We ran r2SCANh on CuCrSbO6 (space group P42nm) and found that its cell volume per atom is 10 A^3/atom.
When Sc2InS (space group P63/mmc) (spin-orbit: if heavy) is calculated with phonons alone in r2SCAN, at 300 K, the resistivity due to electron-phonon scattering at room temperature is 36.53 micro-ohm cm and the electron λ_mfp (300 K, r2SCAN, any SOC correction applied) is 5.5 nm.
We ran DFT (PBEsol) on Fe4CoGe (space group P4/mmm) and found that its crystal density is 8.76 g/cm3, its energy above the lowest-energy combination of other phases is 86 meV atom⁻¹ and its DOS(EF) is 0.42 per eV per atom.
When ZnGaON (space group Pmc21) is calculated with HSE06 hybrid DFT, the HSE06 minimum same-k energy spacing from the lowest conduction band to the next near the conduction band minimum (up to 5 eV) is 2.75 eV.